Calculated properties

With CCSD(T)//ωB97X-D3(BJ), we obtain for the capture of a free electron by vapor-phase Ru(CO)3(PH3) with dissociation to Ru(CO)2(PH3)⁻ + CO (remark: not checked against measurements; some of this molecule's thresholds have a large triples correction) a thermochemical reaction threshold ΔE(0 K) of 0.49 eV.